{"formula": "hexagonal ScAl2N3", "sg": "P-6m2, No. 187", "case": "-0.75% axial strain in the [1-100] direction", "xc": "DSH", "theoretical bandgap energy [eV]": 4.06}
{"formula": "tetragonal FeRh2In", "sg": "P4/mmm, No. 123", "case": "pressurized to 3 GPa", "xc": "vdW-DF2", "theoretical bandgap energy [eV]": 0.00}
{"formula": "cubic Rb2NaInCl6", "sg": "Fm-3m, No. 225", "xc": "HSEsol", "theoretical bandgap energy [eV]": 4.47}
{"formula": "trigonal HfTi2S3Se3", "sg": "P3m1, No. 156", "xc": "HSE06+D3(BJ)", "theoretical bandgap energy [eV]": 0.57}